Simulation summary

[HSE06 on r²SCAN geometries] amorphous InGaZnO₄ cooled from the melt at 3 K/ps, In atom (with a share of the trapped electrons; neighbours O at 2.11, 2.21 and 2.39 Å; nearest metal Ga at 2.97 Å; 1.5 Å from the defect) at an O vacancy (charge 0; the missing O was bonded to 1 In, 1 Ga and 2 Zn; nearest metals In at 1.5 Å, Ga at 1.8 Å, Zn at 2.2 Å, Zn at 2.7 Å and Ga at 3.5 Å) (remark: such values missed their lab check, which had only other elements; a learned potential made the glass; includes a lasting rearrangement of the glass): C_Q (e²qQ/h) of ¹¹⁵In = -499 MHz, EFG asymmetry parameter η = 0.42